DFT results

We ran RPBE on the asymmetric 50.1° grain boundary (2 -3 0)/(-2 8 -7) (Σ39) in bcc Mo (remark: not checked against measurements) and found that its GB energy is 1.95 J/m².